* wurtzite ZnO, defect pair of S at the O position and a Zn vacancy defect (S_O–v_Zn), charge +1, spin 1/2, about C1 symmetry, nucleus: Zn with 4 O at 1.94 to 1.98 Å, 3.57 Å from the atom with the most spin: PBEsol on HSE06 geometries (remark: the isotropic part lacks core polarization) a_iso(⁶⁷Zn) -2.89 MHz, b(⁶⁷Zn) (hyperfine convention A∥ = a + 2b) 1.24 MHz